Computed values

* wurtzite-stannite Cu2ZnGeS4 (space group Pmn21): GW (G0W0 from r2SCAN) calculated band gap Eg 1.78 eV; vs experimental value: band gap 2.04 eV (orthorhombic)
* monoclinic Ga2Cu2TeS3 (space group C2): GW (G0W0 from r2SCAN) calculated band gap Eg 1.76 eV
* triclinic K2U3O14Te2 (space group P-1): GW (G0W0 from r2SCAN) calculated band gap Eg 4.15 eV
* Na3GdF7 (space group P1): r²SCAN calculated band gap Eg 1.03 eV